[HSE06] GaAlSe3 (Cc): electron effective mass = 0.21 electron masses